DFT results

At the MACE-MPA-0 (machine-learned potential) level, Pt5CdAs (space group P4/mmm) shows a mean atomic volume of 16.7 Å^3/atom.
At the LDA level, CdHgZnTe3 (space group Imm2) shows a softest optical mode frequency at q = 0 (negative if unstable) of 26.65 1/cm.
According to PET-OMAD-S (machine-learned potential), ordered Hf0.6Zr0.4N (space group Immm) has a softest optical mode frequency at q = 0 (negative if unstable) of 111.1 1/cm.
At the PBEsol level, MnPtNi2 (space group Pmm2) shows a cell length a of 2.699 Å, a lattice parameter b of 4.170 Å, a unit-cell edge length c of 4.369 Å, a mass density of 12.40 g/cm³, an average nearest-neighbor distance of 2.525 Å and a minimum distance from Mn to its nearest neighbors of 2.513 Å.
At the r2SCAN level, Ga6P5As (space group P3m1) ([0001], [1-100] shear strain component = +4.5%) (remark: without LO-TO splitting) shows a highest phonon wavenumber at q = 0 (without LO–TO splitting) of 387 1/cm.
At the revTPSS level, WSe3 (space group Pm-3m) shows a DOS near EF (about ±0.2 eV) of 0.735 states/eV per atom.
At the PET-OMat-S (machine-learned potential) level, Hf4ZrCN4 (space group R3m) shows a B0 of 240 GPa.
At the PBE level, Hf2SnS6 (space group P-3m1) (on the lattice of Hf2SnSe6) shows a calculated minimum direct band gap of 1.791 eV.